First-principles data

formula  symmetry  system  method  result
Ag3AsO3  R3c, No. 161  -  DFT-PBEsol  harmonic average of the effective mass of holes over crystal directions 1.164 m_0
BaAuAgGe2  I-4m2, No. 119  neutral point defect V_Au, supercell of 25 atoms  hybrid DFT (HSE06)  electronic density of states near the Fermi level (within about 0.4 eV) 0.326 states/eV per atom
BaCa3Pd  I4mm, No. 107  neutral point defect V_Pd, supercell of 25 atoms  DFT (r2SCAN)  average outward displacement of the defect's nearest neighbors 0.034 Å; maximum atomic displacement in the host lattice 0.065 Å
Mg2Hf2Ti  I4/mmm, No. 139  point defect Zn_Mg, 1 of 10 replaced  hybrid DFT (HSE06)  electronic density of states near the Fermi level (within about 0.4 eV) 0.575 states/eV per atom